First-principles data

HSE06@PBE run on (11-20) rhombohedral Li2SbNbO6 surface [R-3, rhombohedral], 10.4 Å thick film finished: electron affinity = 4.55 eV
LDA run on monoclinic Sn4Se5S3 [Cm, monoclinic], two-dimensional (2D) nanosheet, 2L (remark: doubtful) finished: mean electron mass = 0.31 m_e
PBE run on (100) monoclinic HfTiGeSi3 surface [C2, monoclinic], 8.6 Å thick film (remark: doubtful: it includes the strain energy of another functional's geometry) finished: surface energy = 1.59 J/m2
PBE+D3(BJ) run on tetragonal NaZnP [P4/nmm, tetragonal] finished: computed band gap = 0.94 eV
PET-OMAD-S (machine-learned potential) run on PtPdGeSi [Pmc21] finished: shear modulus (Hill average) = 53.43 GPa, Young's modulus (Hill average) = 144.0 GPa, Poisson's ratio (Hill average) = 0.348, longitudinal speed of sound in a polycrystal = 4.588 km/s, transverse speed of sound in a polycrystal = 2.215 km/s, elastic Debye temperature = 298.4 K
PBE run on CsTlAgTiF6 [F-43m] (remark: doubtful) finished: density of states within about 0.4 eV of the Fermi level = 0.454 states/eV per atom, spin polarisation near the Fermi level = 77.28 %, largest spin moment on one atom = 0.725 μB
PBE run on rhombohedral Al2NP [R3m, rhombohedral], neutral phosphorus vacancy, 28-atom simulation cell, with respect to the elemental phases finished: defect formation energy = 1.34 eV
SevenNet-0+D3(BJ) (machine-learned potential) run on trigonal HfPt2S6 [P-31m, trigonal], two-dimensional (2D) nanosheet, 1 monolayer finished: energy of formation = -0.69 eV/atom